First-principles data

reaction W(C6H6)2(g) + 12 N2O(g) → W(s) + C6H6(g) + 6 CO2(g) + 3 H2(g) + 12 N2(g) by CCSD(T) with measured sublimation enthalpies => reaction enthalpy at 298 K -38.20 eV